CsMnHP₃O₁₀ (C2, monoclinic) by HSE06 → calculated least direct gap 3.21 eV
TlAuCl₂ (R3̄m, rhombohedral) by HSE06 → calculated least direct gap 3.84 eV, calculated band gap with spin-orbit coupling 3.00 eV, calculated least direct gap with spin-orbit coupling 3.45 eV
Cu3P4S3Br3 (Pnma) by HSE06 → calculated least direct gap 2.71 eV, calculated band gap with spin-orbit coupling 2.70 eV
Ba₂Nb₂TeO₁₀ (Pbca, orthorhombic) by r2SCAN → calculated least direct gap 3.92 eV, calculated band gap with spin-orbit coupling 3.88 eV
Rb₂NpO₃ (Cmc2₁, orthorhombic) by HSE06 → calculated least direct gap 3.06 eV
Ba₄SbAsI₂ (P2/m, monoclinic) by HSE06 → calculated least direct gap 1.49 eV, calculated band gap with spin-orbit coupling 1.39 eV, calculated least direct gap with spin-orbit coupling 1.39 eV
titanium pyrophosphate (TiP₂O₇) (P2₁/c, monoclinic) by HSE06 → calculated least direct gap 4.66 eV, calculated band gap with spin-orbit coupling 4.62 eV
Sr₃SnS₄ (Pmm2, orthorhombic) by HSE06 → calculated least direct gap 1.15 eV, calculated band gap with spin-orbit coupling 1.10 eV, calculated least direct gap with spin-orbit coupling 1.11 eV